First-principles data

Task: estimate the r²SCAN result for ZrO<sub>2</sub> (polar orthorhombic Pca2₁) doped with Y on 6.25% of the cation sublattice and charge-balanced by vacancies on 1.56% of O sites ((111) film, -2% biaxial strain, one Zr<sub>30</sub>Y<sub>2</sub>O<sub>63</sub> SQS, lowest-barrier unconstrained switching path found, 32 f.u.) (remark: not checked against measurements).
Answer: ΔE<sub>sw</sub> (switching barrier) 23.4 meV per formula unit